Computed values

crystal; space group; case; method; remark; ρ(300 K) [μΩ-cm]
TaIrGe; P-6m2, #187; on the lattice of HfIrGe; r2SCAN meta-GGA; -; 41.5
PtAuIn2; P-3m1; -; r2SCAN meta-GGA; -; 7.8
Sc2CS; P63/mmc, #194; -; DFT (PBEsol); doubtful; 63.6
NbAgIn2; P4/mmm, #123; -; DFT (PBEsol); -; 10.5